B3LYP-D4/C-PCM with no outer waters run on [Zn(C5H10NO2S)(H2O)3]+ in water, octahedral, singlet, ligand bound by 1 amine N, 1 carboxyl O and 1 thioether S; ligand, in any protonation state: L-methioninate finished: highest harmonic frequency = 3832 cm⁻¹
B3LYP-D4/C-PCM with no outer waters run on [Ru(C3H2O4)2(OH)(H2O)]2− in water, octahedral, doublet, ligand bound by 4 carboxyl O; ligand, in any protonation state: malonate finished: highest harmonic frequency = 3796 cm⁻¹
B3LYP-D4/C-PCM with no outer waters run on aqueous-phase [Pt(C2H8N2)2]2+, square planar, singlet, ligand bound by 4 amine N; ligand, in any protonation state: ethylenediamine finished: highest harmonic frequency = 3518 cm⁻¹
B3LYP-D4/C-PCM with no outer waters run on uncharged aqueous species [Fe(C2H4NO2)2(H2O)2], octahedral, quintet, ligand bound by 2 amine N and 2 carboxyl O; ligand, in any protonation state: glycinate finished: highest harmonic frequency = 3836 cm⁻¹
B3LYP-D4/C-PCM with no outer waters run on aqueous-phase [Ga(C6H8N3O2)(H2O)3]2+, octahedral, singlet, ligand bound by 1 amine N, 1 carboxyl O and 1 ring N, protonated at ring N; ligand, in any protonation state: L-histidinate finished: highest harmonic frequency = 3791 cm⁻¹
B3LYP-D4/C-PCM with no outer waters run on uncharged aqueous species [Mn(NO3)2(H2O)4], pentagonal bipyramidal, sextet, ligand bound by 3 O; ligand, in any protonation state: nitrate finished: highest harmonic frequency = 3834 cm⁻¹
B3LYP-D4/C-PCM with no outer waters run on aqueous [Cd(C2H3O2)2(H2O)3], distorted octahedral, singlet, ligand bound by 3 carboxyl O; ligand, in any protonation state: acetate finished: highest harmonic frequency = 3828 cm⁻¹
B3LYP-D4/C-PCM with no outer waters run on aqueous-phase [Zn(C6H15NO3)(H2O)2]2+, distorted octahedral, singlet, ligand bound by 3 alcohol OH and 1 amine N, protonated at coordinated alcohol O ×3; ligand, in any protonation state: triethanolamine finished: highest harmonic frequency = 3829 cm⁻¹
B3LYP-D4/C-PCM with no outer waters run on [Fe(C6H15NO3)(H2O)5]³⁺(aq), octahedral, sextet, ligand bound by 1 alcohol O, protonated at alcohol O ×2 and amine N; ligand, in any protonation state: triethanolamine finished: highest harmonic frequency = 3821 cm⁻¹
B3LYP-D4/C-PCM with no outer waters run on aqueous [Ag(C2H2N3)2]⁻, linear, singlet, ligand bound by 2 ring N; ligand, in any protonation state: 1,2,4-triazole finished: highest harmonic frequency = 3243 cm⁻¹
B3LYP-D4/C-PCM with no outer waters run on aqueous [Cu(CN)2(H2O)]⁻, T-shaped, singlet, ligand bound by 2 C; ligand, in any protonation state: cyanide finished: highest harmonic frequency = 3844 cm⁻¹
B3LYP-D4/C-PCM with no outer waters run on uncharged aqueous species [Bi(C6H4O2)(OH)(H2O)2], roughly square pyramidal, singlet, ligand bound by 2 phenolic O; ligand, in any protonation state: catecholate finished: highest harmonic frequency = 3831 cm⁻¹
B3LYP-D4/C-PCM with no outer waters run on [Ba(C10H12N2O8)(H2O)2]2− in water, roughly dodecahedral, singlet, ligand bound by 2 amine N and 4 carboxyl O; ligand, in any protonation state: ethylenediaminetetraacetate finished: highest harmonic frequency = 3846 cm⁻¹